Simulation summary

monoclinic InAl2As2Sb [Cm] was studied in r²SCAN, where its volume equals 26.7 Å³ per atom.